* InGa3Te2Se2 (R3m), -0.5% biaxial strain in the (0001) plane: HSE06+D3(BJ) calculated smallest direct gap 0.927 eV, energy relative to the unstrained cell 0.433 meV/atom, mean in-plane stress, positive in tension -0.519 GPa
* BaMgS2O8 (R-3), +2.4% biaxial strain in the (10-10) plane: DFT-LDA calculated smallest direct gap 5.864 eV
* rhombohedral ordered MgHf0.5Ti0.5O3 (R3, no. 146), +1.5% strain along [0001], no Poisson relaxation: LAK calculated smallest direct gap 4.322 eV
* HgCd3Se3Te (P3m1), on the lattice of HgZn3Se3Te: HSE06 hybrid DFT calculated smallest direct gap 0.658 eV
* 1T-tin diselenide, (0001) plane strained biaxially by +3%: evGW0@r2SCAN calculated smallest direct gap 1.159 eV; vs experimental value: unstrained SnSe2 (CdI2 type, P-3m1): smallest direct gap = 1.97 eV (single crystal, 77 K, allowed direct transitions, optical absorption edge)
* rhombohedral ordered In0.6Ga0.4As (R3m, no. 160), at the lattice parameters of In3Ga2P5: DFT (PBEsol) (remark: doubtful: the gap is so narrow that the bands may be crossed or inverted) calculated smallest direct gap 0.137 eV
* rhombohedral GeSn2S6 (R-3, no. 148): r2SCAN+D3(BJ) calculated smallest direct gap 1.624 eV
* tetragonal BaSe2 (barium diselenide) (I4/mcm, no. 140), at the lattice parameters of CaSe2: HSE06 hybrid DFT calculated smallest direct gap 2.368 eV
* pyroxene-type GaBiO3, (010) plane strained biaxially by +0.75%: HSE06 hybrid DFT calculated smallest direct gap 3.135 eV
* tetragonal Al2GaBN4 (I-4, no. 82), under 6 GPa pressure: PBE0 calculated smallest direct gap 5.091 eV
* rhombohedral In2ZnSiO6 (R3, no. 146): HSE06 hybrid DFT calculated smallest direct gap 3.780 eV
* tetragonal SnSi2 (I4_1/amd, no. 141): AM05 (remark: doubtful: the gap is so narrow that the bands may be crossed or inverted) calculated smallest direct gap 0.036 eV
* wurtzite zinc selenide, (11-20) plane strained biaxially by +1%: HSE06 hybrid DFT calculated smallest direct gap 2.343 eV; vs experimental value: unstrained ZnSe (wurtzite, P63mc): band gap = 2.8 eV (300 K, direct)
* tetragonal SnGaCuTe4 (I-4, no. 82): GW (G0W0@HSE06) calculated smallest direct gap 1.337 eV
* wakefieldite (yttrium orthovanadate), under 6 GPa pressure: DD-r2SCANH calculated smallest direct gap 5.356 eV; vs experimental value: YVO4 (I41/amd) at ambient pressure: band gap = 3.8 eV
* orthorhombic SiTe2 (silicon ditelluride) (Ibam, no. 72), (001) plane strained biaxially by -0.75%: r2SCAN+D3(BJ) calculated smallest direct gap 0.483 eV